Compound  Symmetry  System  Theory  Remark  Result
tetragonal SrGa2Al6 intermetallic  P4/mmm  Si_Al (site 2 of 3), 1 in 24  WC  doubtful: it includes the strain energy of another functional's geometry  substitution energy E_sub 0.5 eV
trigonal ordered Rb1.5Na0.5MoO4  P-3m1  Ta_Mo, 1 in 6  DFT-PBEsol  -  net μ_spin per cell 1 μB; max. atomic spin moment m_s 0.329 μB
monoclinic SiSTe  P21/c  -  rev-vdW-DF2  -  electron effective mass m* 0.58 m₀
tetragonal rhodium silver silicide (Rh2AgSi)  P4/mmm  (110) slab, 6.1 Å film  DFT-PBEsol  -  electron work function 5.0 eV
tetragonal YScCu2 intermetallic  P4/mmm  (110) slab, 4.7 Å film  HISS  doubtful  N(E) within ~0.2 eV of E_F 0.714 states/eV per atom
tetragonal zirconium tantalum germanide (Zr5TaGe4)  P4/m  -  MS-PBEl  -  N(E) within ~0.4 eV of E_F 0.630 states/eV per atom
tetragonal titanium palladium germanide (Ti2Pd9Ge)  P4/mmm  Ge_Ti (q = 0), 48-atom cell  DFT-r2SCAN  -  average displacement of first-nearest-neighbor atoms away from the defect site 0.021 angstrom; greatest distance moved by any host atom 0.468 angstrom
1T-niobium disulfide  P-3m1  -  r²SCAN+rVV10  -  N(E) within ~0.4 eV of E_F 0.516 states/eV per atom
chalcopyrite CuBSe2  -  (110) slab, 7.4 Å film  DFT-PBEsol  -  EA 4.1 eV
tetragonal VCr5Pd2 intermetallic  P-4m2  -  DFT-PBEsol  -  calculated density 8.807 g/cc; average nearest-neighbor distance ⟨d_NN⟩ 2.366 angstrom; cell parameter a 4.615 angstrom; c-axis lattice parameter 4.637 angstrom; mean bond length at the V site for 14-fold coordination 2.690 angstrom; mean bond length at the Cr site for 14-fold coordination 2.685 angstrom
hexagonal barium copper arsenide (BaCuAs)  P63/mmc  Va_As (q = 0), 24-atom cell, from the pure elements  DFT-PBEsol  -  formation energy 3.4 eV
FePt8  I4/mmm  -  MEAM (force field)  -  volume per atom 15 Å³/atom
rutile vanadium dioxide  P42/mnm  (100) slab, 9.1 Å film  PBEsol+U  doubtful: it includes the strain energy of another functional's geometry  surface energy σ 0.5 J/m^2
orthorhombic indium gallium arsenide (InGa2As3)  Pmm2  -  DFT-r2SCAN  -  cell parameter a 4.100 angstrom; lattice constant b 12.35 angstrom; c-axis lattice parameter 5.826 angstrom
AgOF  C2/m  (010) surface, 4.8 Å film  DFT-HSE06  -  EA 5.7 eV
monoclinic aluminum niobate  C2/m  -  PET-OMat-S (machine-learned potential)  -  volume per atom 12 Å³/atom